Simulation summary

According to r2SCAN, initial state alone, Th4TiGe4MoN14 in Cm (element: N) has an average N 1s binding energy in the initial-state approximation of 394.58 eV and a site-to-site spread (max − min) of N 1s binding energies in the initial-state approximation of 1.23 eV.